Within transition-state theory on ωB97M-V//r²SCAN+rVV10, HfCl4 adsorbed on a full inhibitor layer of trimethoxy(phenyl)silane (bound by SiPh(OMe)3 + H* → SiC8H11O2* + CH4O; 2.1 per nm²), less one molecule per cell, on amorphous SiO2 with 4.1 OH per nm² (1.45 nm² cell) (remark: not checked against measurements; one patch of a glass that a learned potential made; the reference layer relaxed to a lower form; the slab has a lower form; with estimated vibrations) is found to have an Arrhenius activation energy Ea,des for desorption of the intact molecule, T = 250 °C of 1.44 eV, a log10 of the first-order rate constant for molecular desorption in s⁻¹ at 150 °C of 0.4, a log10 of the first-order rate constant for molecular desorption in s⁻¹ at 250 °C of 3.7 and a log10 of the first-order rate constant for molecular desorption in s⁻¹ at 350 °C of 5.9.
Within rev-vdW-DF2, SiF4 on the Co/Si-terminated (100) surface of CoSi is found to have a longest F-Si bond length in the adsorbate of 1.58 Å.
a free-standing (001) slab of polar orthorhombic (Pca21) HfO2 with 4 cation layers (polar axis along c, 2 H2O adsorbed on each surface and 1 H⁺ transferred from the positive to the negative surface per 26 Å² cell) was studied in HSE06 on r²SCAN+rVV10 geometries (remark: not checked against measurements; sensitive to the arrangement of H; the k-mesh can miss a band edge), where its ionization energy at the positive polar face equals 6.78 eV, its IP on the negative side of the polarization equals 6.14 eV, its P+ surface electron affinity equals 1.30 eV, its EA (negative polar face) equals 0.67 eV and its calculated VBM–CBM gap (counting any surface states) equals 5.47 eV.
Within HSE06, a Si atom (bonded to 3 O at 1.62 to 1.64 Å and 1 C at 1.80 Å; bonded to the added C; 2.7 Å into the amorphous SiO2 from the interface) at interstitial C (charge -1; spin moment 1 μB; 4.5 Å into the amorphous SiO2 from the interface) in a stack of 4H-SiC(11-20) with an overlayer of SiO2 (remark: one small model of the interface) is found to have a ground-state intrinsic atomic orbital (IAO) charge on the silicon atom of 1.65 e.